Simulation summary

At the optB88-vdW level, Ni2PdCu [P2/m] (remark: doubtful: it includes the strain energy of another functional's geometry) shows an energy of mixing from PdNi and CuNi in the R-3m structure of 0.557 meV/atom.